{"compound": "1T-HfTe2", "space_group": "P-3m1", "method": "r2SCAN+rVV10", "monolayer ionization potential [eV]": 4.82, "vacuum potential step across an isolated monolayer [eV]": 0.00, "calculated bulk-to-monolayer band-gap widening [eV]": 0.00, "net sheet magnetisation of a free-standing layer [μB per nm²]": 0, "energy per unit area required to peel a layer from the bulk [meV/Å^2]": 19.9}